Computed values

germanium carbide (P3m1, #156), -4.5% biaxial (0001) strain at constant perpendicular cell length by GFN1-xTB (tight binding) => electron effective mass m* 0.38 m₀
AlBi2ScO6 (P-6m2, #187) by r2SCAN => electron effective mass m* 0.32 m₀
ZrSi2Ge3 (P3m1) by PBE (remark: doubtful: the gap is so narrow that the bands may be inverted) => electron effective mass m* 0.47 m₀
AlGa2InAs4 (P-4m2, #115), -3.6% uniaxial deformation along [100], cell otherwise fixed by PBEsol => electron effective mass m* 0.04 m₀
VBiLi2O6 (R3, #146) by PBE => electron effective mass m* 1.11 m₀
Ga4P3As (Amm2) by LDA => electron effective mass m* 0.33 m₀
Zn3LuPAs2 (P-6m2, #187) by rev-vdW-DF2 => electron effective mass m* 0.07 m₀
Sn3GeSi2N8 (Pm, #6), +0.75% (100) biaxial strain by LDA => electron effective mass m* 0.27 m₀
GaInBi2O6 (P-6m2, #187) by r2SCAN => electron effective mass m* 0.40 m₀
defect pyrochlore silver tantalate, +1.2% (110) biaxial strain by r2SCAN => electron effective mass m* 0.45 m₀
AlScSi2O7 (C2, #5), -1.5% (100) biaxial strain by GLLB-SC => electron effective mass m* 0.79 m₀
GeSi2 (C2/m, #12), +3% uniaxial deformation along [100], cell otherwise fixed by r2SCAN => electron effective mass m* 0.22 m₀